## Heusler ScPt2Al
GGA-PBEsol results
DOS within ~0.2 eV of EF: 0.440 states/eV per atom
average vF: 7.279 10⁵ m/s

## monoclinic Cu3Ni3Sn2 (Pm), ε_biax = -1.2% in the (010) plane
PET-MAD-S 1.6 (machine-learned potential) results
strain energy per atom: 2.917 meV/atom
average in-plane stress (tensile positive): -3.035 GPa

## orthorhombic Ga3AlPBi3 (Pmm2)
MACE-MPA-0 (machine-learned potential) results
Voigt–Reuss–Hill shear modulus: 16.94 GPa
Young's modulus (Voigt–Reuss–Hill average): 45.36 GPa
Poisson's ratio (Voigt–Reuss–Hill average): 0.339
polycrystalline P-wave velocity: 3.319 km s⁻¹
polycrystalline transverse sound velocity: 1.637 km s⁻¹
Debye temperature from elastic constants: 177.4 K

## orthorhombic BaSrIrO4 (Cmcm)
r²SCAN results
enthalpy of formation: -2.2 eV atom⁻¹

## monoclinic La2Cr2C3 (C2/m)
r²SCAN results
a-axis length: 10.37 Å
length of lattice vector b: 3.595 Å
unit cell dimension c: 5.900 Å
density: 6.521 g cm⁻³
average nearest-neighbor distance: 2.114 Å
lattice angle β of the conventional cell: 104.6 °

## Co6Ru (C2/m)
MACE-MPA-0 (machine-learned potential) results
atomic volume: 11 Å³ per atom

## Cd7ZnS6Se2 (P3m1)
SevenNet-0 (machine-learned potential) results
lowest zone-centre optic mode frequency (negative when imaginary): 13.52 cm-1

## trigonal Sn3Zr2SSe9 (P3m1)
PET-OMat-S+D3(BJ) (machine-learned potential) results
atomic volume: 25 Å³ per atom

## trigonal CuZrF6 (P-31c)
r²SCAN results
density: 4.191 g cm⁻³
average nearest-neighbor distance: 2.010 Å
a-axis length: 5.064 Å
unit cell dimension c: 9.591 Å
mean distance d_avg of the 6 nearest atoms from the Cu site: 2.008 Å

## rhombohedral PbZn3S4 (R3m)
GGA-PBEsol results
computed minimum direct band gap: 1.193 eV

## orthorhombic TlInF2 (Amm2)
HSE results
enthalpy of formation: -1.7 eV atom⁻¹

## monoclinic C3H5AuFAs (P21/m)
rVV10 results
remark: without LO-TO splitting
highest Γ-point phonon frequency: 3103 cm-1

## Tl2RbAsF6 (Fm-3m)
MS-PBEl results
hole effective mass (harmonic mean over directions): 1.902 mₑ

## monoclinic WO3 (P21/c)
GGA-PBEsol results
CBM effective mass: 0.39 mₑ
expt.: electron mass 0.9 m_e (298 K, approximate value)

## monoclinic ordered Ta0.5Nb0.5Ir5 (C2/m)
PET-MAD-S 1.6 (machine-learned potential) results
bulk modulus: 267 GPa

## XeC2O4F2 (C2/m), at 6 GPa
r2SCAN+D3(BJ) results
CBM effective mass: 1.64 mₑ